Computed values

At the PET-OMat-S (machine-learned potential) level, a (1 1 0)-oriented surface of tetragonal HfTi2V2N5 in I4/mmm (4.2 Å thick film) shows a surface energy of 0.98 J/m².